Simulation summary

a single Mo adatom on Al(111) with Ag in a quarter of its top layer
functional: r2SCAN+rVV10
remark: this method missed its lab check on metal adatoms; functionals disagree on its spin; the added element's arrangement is assumed; one such structure, met by chance
free-atom-referenced adsorption energy once the atom has entered or restructured the surface: -5.652 eV

single lead adatom on the silicon (100)-(2×1) surface with one chlorine atom bonded to every dimer atom
functional: r2SCAN+rVV10
remark: this method missed its lab check on metal adatoms; one such structure, met by chance
free-atom-referenced adsorption energy once the atom has entered or restructured the surface: -2.258 eV

a single Pt adatom at an A step (with a square microfacet) of Mg(0001)
functional: r2SCAN+rVV10
remark: this method missed its lab check on metal adatoms; one such structure, met by chance
free-atom-referenced adsorption energy once the atom has entered or restructured the surface: -7.615 eV